## Fm-3m LaTe(100) deposited on R-3m MgCN2(01-12)
r²SCAN+rVV10 with HSE06 band edges results
remark: this method failed a lab check: a barrier's change between two metals on one substrate
n-type barrier height: 0.852 eV
p-type barrier height: 4.17 eV

## P4/mmm NbIr(101) deposited on R-3 CaSnO3(0001)
r²SCAN+rVV10 with HSE06 band edges results
remark: this method failed a lab check: a barrier's change between two metals on one substrate
n-type barrier height: -0.190 eV
p-type barrier height: 4.99 eV

## Fm-3m Al(100) deposited on I4/mmm Bi2O2Se(112), fit 4
r²SCAN+rVV10 with HSE06 band edges results
remark: this method failed a lab check: a barrier's change between two metals on one substrate
n-type barrier height: -0.632 eV
p-type barrier height: 1.58 eV

## P-3m1 Ta2C(01-11) on C2/m Y2Si2O7(110)
r²SCAN+rVV10 with HSE06 band edges results
remark: this method failed a lab check: a barrier's change between two metals on one substrate
n-type barrier height: 1.84 eV
p-type barrier height: 4.78 eV

## Fm-3m Pt(100) on Fm-3m SrO(100)
r²SCAN+rVV10 with HSE06 band edges results
remark: this method failed a lab check: a barrier's change between two metals on one substrate
n-type barrier height: 2.73 eV
p-type barrier height: 2.05 eV

## Fm-3m Ag(100) on R-3m SrCN2(01-12), fit 2
r²SCAN+rVV10 with HSE06 band edges results
remark: this method failed a lab check: a barrier's change between two metals on one substrate
n-type barrier height: 2.26 eV
p-type barrier height: 2.15 eV

## P-6m2 MoC(10-10) deposited on Imma Zn2SnO4(010) [spinel (110)]
r²SCAN+rVV10 with HSE06 band edges results
remark: this method failed a lab check: a barrier's change between two metals on one substrate
n-type barrier height: 0.0728 eV
p-type barrier height: 2.74 eV

## Pm-3m YMg(110) deposited on F-43m CdTe(110)
r²SCAN+rVV10 with HSE06 band edges results
remark: this method failed a lab check: a barrier's change between two metals on one substrate
n-type barrier height: 0.0408 eV
p-type barrier height: 1.25 eV

## In2AsP(001) contacted by Be
r²SCAN with HSE06 band edges results
remark: this method failed a lab check: a barrier's change between two contacts on one III–V crystal; this method failed a lab check: a barrier's change between two nitrides or other such compounds on Si or Ge
n-type barrier height: -0.282 eV
p-type barrier height: 1.03 eV

## Fm-3m TiN(100) deposited on Pm-3m CsCl(100), fit 2
r²SCAN+rVV10 with HSE06 band edges results
remark: this method failed a lab check: a barrier's change between two metals on one substrate
n-type barrier height: 1.16 eV
p-type barrier height: 5.43 eV

## P-3m1 Co2AlSi2(01-11) deposited on Fm-3m Na2S(111), fit 2
r²SCAN+rVV10 with HSE06 band edges results
remark: this method failed a lab check: a barrier's change between two metals on one substrate
n-type barrier height: 1.52 eV
p-type barrier height: 2.06 eV

## Si(111) contacted by PtSi, with Li segregation
r²SCAN with HSE06 band edges results
remark: this method failed a lab check: a barrier's change on adding atoms
n-type barrier height: 0.655 eV
p-type barrier height: 0.464 eV

## HfN(100)/1L-MoSe2 junction
r²SCAN+rVV10 with HSE06 band edges results
remark: this method failed a lab check: a barrier's change between two contacts, against spectra
n-type barrier height: 0.461 eV
p-type barrier height: 1.34 eV

## Ag(111)–LaScO3(100) interface
r²SCAN+rVV10 with HSE06 band edges results
n-type barrier height: 2.45 eV

## P6_3/mmc NbSe2(0001) deposited on Fm-3m HfO2(111), fit 2
r²SCAN+rVV10 with HSE06 band edges results
remark: this method failed a lab check: a barrier's change between two metals on one substrate
n-type barrier height: 3.43 eV
p-type barrier height: 2.00 eV

## Fm-3m HfN(100) deposited on P6_3/mmc MoS2(0001), fit 2
r²SCAN+rVV10 with HSE06 band edges results
remark: this method failed a lab check: a barrier's change between two metals on one substrate
n-type barrier height: 0.488 eV
p-type barrier height: 0.958 eV